Computed values

Calculations on wurtzite AlAs(10-10) (10.4 Å film) with PBE yield an electron affinity of 3.62 eV. When AlAs (zincblende, F-43m) is measured, the electron affinity is 3.51 eV (298 K). With PBEsol, we obtain for Br substituting for Cl in matlockite-type BaFCl [P4/nmm] (1 in 8) a lattice constant a of 4.383 Å, a lattice constant c of 7.224 Å, a mean distance from the doped site to its 9 nearest neighbours of 3.330 Å and a change in volume per atom of 1.114 %.